Within LDA, a V_Cd[0] center (next to 4 S) in tetragonal Cd5S4Se (I-4) (30-atom simulation cell) is found to have a highest spin magnetic moment among all atomic sites of 0.000 μ_B. Within PET-MAD-S 1.6+D3(BJ) (machine-learned potential), imiterite Ag2HgS2 (010) (slab thickness = 11.8 Å) is found to have a surface energy γ of 0.65 J m⁻².